r2SCAN shifted to the HSE06 gap gives MnCr$_{2}$Se$_{3}$S (Cm) a computed absorption onset relative to the band gap of 0.25 eV, an E$_{onset}$ (direct absorption, α = 10/μm) of 2.04 eV, a direct absorption coefficient at 589 nm of 13 per μm and an ideal PCE at 0.5 μm absorber thickness (direct transitions only) of 23.9 %.